At the B2GP-PLYP-D3(BJ)//ωB97X-D3(BJ) level, gas-phase negative ion formation via e⁻ + TiClBr3 → TiClBr2⁻ + Br (remark: not checked against measurements) shows a thermochemical threshold energy at 0 K of 1.36 eV.